DFT results

[r2SCAN+rVV10] hydroxylated α-cristobalite SiO2(101) with 4.9 single silanols per nm², etch step (*NH)(*O)2SiF + HF(g) + H2O(g) → (*O)2SiF2···*NH2 + H2O(g) (HF adding across the Si-N back bond, with H2O as the proton's relay; NH in place of one of the site's O neighbours), lateral cell area of 1.63 nm²: Si-F distance at the transition state (a bond that the reaction forms) = 1.78 Å, O-H distance at the transition state (a bond that the reaction forms) = 1.02 Å, N-H distance at the transition state (a bond that the reaction forms) = 1.69 Å, F-H distance at the transition state (a bond that the reaction breaks) = 1.47 Å, O-H distance at the transition state (a bond that the reaction breaks) = 1.05 Å, lower bound on the transition state's imaginary frequency = 159 cm-1
[r2SCAN+rVV10] dimer-reconstructed Si(100)-(2×1) surface with each dimer atom capped by one F, etch step (*Ge)2SiF2 + F(g) → (*Ge)SiF3 + *Ge• (F• breaking the Si-Ge back bond, from the Si side; once the site has reacted with 1 F2; Ge in place of three of the site's Si neighbours), lateral cell area of 1.18 nm² (remark: its electronic state is in doubt; the saddle covers only a later part of the step): Si-F distance at the transition state (a bond that the reaction forms) = 1.65 Å, Si-Ge distance at the transition state (a bond that the reaction breaks) = 2.54 Å, lower bound on the transition state's imaginary frequency = 79 cm-1